The reaction O-H* + Hf(NMe2)4 → O-Hf(NMe2)3* + HNMe2 (Hf(NMe2)4 = tetrakis(dimethylamido)hafnium) at a full inhibitor layer of bis(dimethylamino)dimethylsilane (bound by SiMe2(NMe2)2 + H* → SiC4H12N* + C2H7N; 1.7 per nm²) on amorphous HfO2 with 6.7 OH/nm² (1.19 nm² cell, gas at 10 Pa) was studied in transition-state theory on optB88-vdW//r²SCAN+rVV10 (remark: not checked against measurements; from a constrained structure, not a true saddle; includes a rearrangement of the surface; one patch of a glass that a learned potential made; the top may be a constrained point on the way into the layer; with estimated vibrations), where its log10(net TOF / s⁻¹) at 150 °C, without competing reactions equals -9.9, its log10(net TOF / s⁻¹) at 250 °C, without competing reactions equals -9.5 and its log10(net TOF / s⁻¹) at 350 °C, without competing reactions equals -9.2.
The reaction [C4H12NSi]* + Ru(cymene)(chd) → [C4H12NSi]Ru(cymene)* + chd (Ru(cymene)(chd) = (1,3-cyclohexadiene)(p-cymene)ruthenium) at a full inhibitor layer of bis(dimethylamino)dimethylsilane (bound by SiMe2(NMe2)2 + H* → SiC4H12N* + C2H7N; 2.1 per nm²) on amorphous SiO2 with 4.1 OH/nm² (1.45 nm² cell, gas at 10 Pa) was studied in transition-state theory on rev-vdW-DF2//r²SCAN+rVV10 (remark: not checked against measurements; a spectator ligand has slipped on or left its metal; no saddle was found; one patch of a glass that a learned potential made; the products lie above the transition state; the slab has a lower form; with estimated vibrations), where its log10(net TOF / s⁻¹) at 150 °C, without competing reactions equals -30.2, its log10(net TOF / s⁻¹) at 250 °C, without competing reactions equals -24.4 and its log10(net TOF / s⁻¹) at 350 °C, without competing reactions equals -20.5.
Within transition-state theory on ωB97M-V//r²SCAN+rVV10, the reaction O-H* + Hf(NMe2)4 → O-Hf(NMe2)3* + HNMe2 (Hf(NMe2)4 = tetrakis(dimethylamido)hafnium) at a full inhibitor layer of (dimethylamino)trimethylsilane (bound by SiMe3(NMe2) + H* → SiC3H9* + C2H7N; 2.0 per nm²) on β-Si3N4(0001) surface with OH and NH densities of 6.0 and 6.0 nm⁻², respectively (1.50 nm² cell, gas at 10 Pa) (remark: not checked against measurements; from a constrained structure, not a true saddle; the slab has a lower form; with estimated vibrations) is found to have a log10(net TOF / s⁻¹) at 150 °C, without competing reactions of -8.4, a log10(net TOF / s⁻¹) at 250 °C, without competing reactions of -7.3 and a log10(net TOF / s⁻¹) at 350 °C, without competing reactions of -6.6.
The reaction RuO4 → RuO3* + O* at a full inhibitor layer of acetylacetone (enol) (bound by Hacac → C5H7O2* + ½ H2; 2.5 per nm²), less one molecule per cell, on bare Ru(0001) (1.57 nm² cell, gas at 10 Pa) was studied in transition-state theory on optB88-vdW//r²SCAN+rVV10 (remark: not checked against measurements; other bonds change too; with estimated vibrations), where its log10(net TOF / s⁻¹) at 150 °C, without competing reactions equals 4.3, its log10(net TOF / s⁻¹) at 250 °C, without competing reactions equals 4.3 and its log10(net TOF / s⁻¹) at 350 °C, without competing reactions equals 4.2.
Within transition-state theory on r²SCAN+rVV10, the reaction O-H* + MoO2Br2 → O-MoO2Br* + HBr at a full inhibitor layer of (dimethylamino)trimethylsilane (bound by SiMe3(NMe2) + H* → SiC3H9* + C2H7N; 2.7 per nm²), less one molecule per cell, on amorphous Al2O3 with 7.2 OH per nm² (1.11 nm² cell, gas at 10 Pa) (remark: not checked against measurements; one patch of a glass that a learned potential made; the slab has a lower form; with estimated vibrations) is found to have a log10(net TOF / s⁻¹) at 250 °C, without competing reactions of 4.1, a log10(net TOF / s⁻¹) at 400 °C, without competing reactions of 4.0 and a log10(net TOF / s⁻¹) at 550 °C, without competing reactions of 3.8.
The reaction MoCl5 → MoCl5* (between the inhibitors) at a full inhibitor layer of pivalic acid (bound by tBuCOOH → C5H9O* + O* + ½ H2; 2.6 per nm²) on bare (110) face of molybdenum (1.54 nm² cell, gas at 10 Pa) was studied in transition-state theory on r²SCAN+rVV10 (remark: not checked against measurements; from a constrained structure, not a true saddle; other bonds change too; the adsorbed precursor is ionized, so this holds only at about one per cell; the product can fall back, so it assumes a further step that takes 1 s; the top may be a constrained point on the way into the layer; with estimated vibrations), where its log10(net TOF / s⁻¹) at 250 °C, without competing reactions equals 4.1, its log10(net TOF / s⁻¹) at 400 °C, without competing reactions equals 1.9 and its log10(net TOF / s⁻¹) at 550 °C, without competing reactions equals -1.0.
The reaction Mo(cht)(CO)3 → C10H7MoO3* + H* (by C-H scission, on the surface's metal atoms; Mo(cht)(CO)3 = tricarbonyl(cycloheptatriene)molybdenum) at a full inhibitor layer of butanal (bound by butanal → C4H7O* + ½ H2; 5.6 per nm²) on bare TiN(100) (1.78 nm² cell, gas at 10 Pa) was studied in transition-state theory on rev-vdW-DF2//r²SCAN+rVV10 (remark: not checked against measurements; a higher saddle may lie on the way; a product has no bond to the surface, and might desorb; its electronic state is in doubt; with estimated vibrations), where its log10(net TOF / s⁻¹) at 150 °C, without competing reactions equals -45.7, its log10(net TOF / s⁻¹) at 250 °C, without competing reactions equals -37.6 and its log10(net TOF / s⁻¹) at 350 °C, without competing reactions equals -32.0.
Within transition-state theory on rev-vdW-DF2//r²SCAN+rVV10, the reaction C5H13O2Si* + H2 → C5H14O2Si + H* at a full inhibitor layer of trimethoxy(propyl)silane (bound by Si(nPr)(OMe)3 + H* → SiC5H13O2* + CH4O; 2.0 per nm²) on amorphous TiO2 with 4.1 OH/nm² (1.46 nm² cell, gas at 10 Pa) (remark: r2SCAN+rVV10 missed its lab check on layers' densities and losses; one patch of a glass that a learned potential made; the loss may only thin the layer) is found to have a log10(net TOF / s⁻¹) at 150 °C, without competing reactions of -23.5, a log10(net TOF / s⁻¹) at 250 °C, without competing reactions of -18.5, a log10(net TOF / s⁻¹) at 350 °C, without competing reactions of -15.1 and a log10(net TOF / s⁻¹) at 450 °C, without competing reactions of -12.6.